Calculated properties

- AgIn<sub>3</sub>P<sub>2</sub>Te<sub>2</sub> (No. 115): derived from AMSET without the carriers' screening of phonons (r2SCAN's bands fitted to HSE06's, with spin-orbit coupling), and from the phonons' Boltzmann equation (r2SCAN+rVV10) maximum p-type thermoelectric figure of merit at 300 K (calculated κ<sub>L</sub>) 0.065
- O<sub>3</sub>TiTl<sub>2</sub> (No. 62): derived from AMSET without the carriers' screening of phonons (r2SCAN's bands fitted to HSE06's, with spin-orbit coupling), and from the phonons' Boltzmann equation (r2SCAN+U) maximum p-type thermoelectric figure of merit at 300 K (calculated κ<sub>L</sub>) 0.1089
- CuO<sub>3</sub>Ta (No. 12): derived from AMSET without the carriers' screening of phonons (r2SCAN's bands fitted to HSE06's, with spin-orbit coupling), and from the phonons' Boltzmann equation (r2SCAN+U) maximum p-type thermoelectric figure of merit at 300 K (calculated κ<sub>L</sub>) 0.0127
- chalcopyrite cadmium germanium phosphide: derived from AMSET without the carriers' screening of phonons (r2SCAN's bands fitted to HSE06's, with spin-orbit coupling), and from the phonons' Boltzmann equation (r2SCAN) maximum p-type thermoelectric figure of merit at 300 K (calculated κ<sub>L</sub>) 0.0264
- CuLiO (No. 139): derived from AMSET without the carriers' screening of phonons (r2SCAN's bands fitted to HSE06's, with spin-orbit coupling), and from the phonons' Boltzmann equation (r2SCAN) maximum p-type thermoelectric figure of merit at 300 K (calculated κ<sub>L</sub>) 0.0133
- Ag<sub>2</sub>BeGeSe<sub>4</sub> (No. 82): derived from AMSET without the carriers' screening of phonons (r2SCAN's bands fitted to HSE06's, with spin-orbit coupling), and from the phonons' Boltzmann equation (r2SCAN) maximum p-type thermoelectric figure of merit at 300 K (calculated κ<sub>L</sub>) 0.154